We ran r²SCAN+rVV10 with HSE06 band edges on P42/mnm MoO2(100) on Fm-3m PbS(111) (remark: this method failed a lab check: a barrier's change between two metals on one substrate) and found that its barrier height ΦBn is 0.52 eV. We ran r²SCAN+rVV10 with HSE06 band edges on Pt(100) deposited on PdSe₂(001) (remark: this method failed a lab check: a barrier's change between two metals on one substrate) and found that its barrier height ΦBn is 0.26 eV. When Tb(0001) deposited on PbSe(100) is calculated with r²SCAN+rVV10 with HSE06 band edges (remark: this method failed a lab check: a barrier's change between two metals on one substrate; 4f levels left out), the barrier height ΦBn is 0.02 eV and the barrier height ΦBp is 0.14 eV. When Sn(100) deposited on zinc blende-type BN(110) is calculated with r²SCAN+rVV10 with HSE06 band edges, the barrier height ΦBn is 2.69 eV. We ran r²SCAN+rVV10 with HSE06 band edges on FeB(110) deposited on PbS(100) (remark: this method failed a lab check: a barrier's change between two metals on one substrate) and found that its barrier height ΦBn is -0.04 eV. When ZrB₁₂(100) deposited on monoclinic BiVO₄(010) is calculated with r²SCAN+rVV10 with HSE06 band edges (remark: this method failed a lab check: a barrier's change between two metals on one substrate), the barrier height ΦBn is 0.18 eV. When monolayer BiOI on IrTe2 is calculated with r²SCAN+rVV10 with HSE06 band edges (remark: this method failed a lab check: a barrier's change between two contacts, against spectra), the barrier height ΦBn is -0.055 eV and the barrier height ΦBp is 1.998 eV. When Ga₂AsP(110) with a Ta₂B overlayer is calculated with r²SCAN with HSE06 band edges (remark: this method failed its lab check), the barrier height ΦBn is 0.84 eV and the barrier height ΦBp is 0.97 eV. We ran r²SCAN+rVV10 with HSE06 band edges on Pd(111) deposited on LiTaO₃(112̄0) and found that its barrier height ΦBn is 1.91 eV. We ran r²SCAN+rVV10 with HSE06 band edges on TaN(101̄0) (P6̄m2) deposited on orthorhombic CsPbBr₃(010) (remark: this method failed a lab check: a barrier's change between two metals on one substrate) and found that its barrier height ΦBn is 1.29 eV and its barrier height ΦBp is 0.18 eV. When I-4 Ni3P(110) on C2/m BiSe2(100) is calculated with r²SCAN+rVV10 with HSE06 band edges (remark: this method failed a lab check: a barrier's change between two metals on one substrate), the barrier height ΦBn is 0.66 eV and the barrier height ΦBp is 0.04 eV. We ran r²SCAN+rVV10 with HSE06 band edges on Ti(0001) on SiO2(101) (α-cristobalite structure) and found that its barrier height ΦBn is 2.48 eV. In the lab, Ti on SiO2 (amorphous) shows a Schottky barrier for electrons of 2.7 eV (film, metal-SiO2-Si(100) tunnel diodes, oxide 2-4 nm, mean value, C-V curves). When a-Sr₀.₆Sc₀.₄O₁.₂ deposited on 4H-SiC is calculated with r²SCAN with hybrid band edges (remark: a learned potential made the glass; this method failed a lab check: barrier for electrons), the conduction band discontinuity (Sr₀.₆Sc₀.₄O₁.₂ relative to 4H-SiC) is 0.384 eV. We ran r²SCAN+rVV10 with HSE06 band edges on Cr(110) deposited on α-cristobalite-type SiO₂(111) and found that its barrier height ΦBn is 2.98 eV. In experiments on Cr on SiO2 (amorphous), the Schottky barrier for electrons is 3.28 eV (film, SiO2 electron affinity taken as 0.9 eV, C-V). When a-NbO₁.₅₂N₀.₆₅ deposited on monolayer MoTe₂ is calculated with r²SCAN with hybrid band edges (remark: a learned potential made the glass; this method failed its lab check), the conduction band discontinuity (NbO1.52N0.65 relative to MoTe2) is -0.492 eV. When Sr(111) deposited on LaInO₃(010) is calculated with r²SCAN+rVV10 with HSE06 band edges (remark: the interface didn't stay intact), the barrier height ΦBn is 0.74 eV.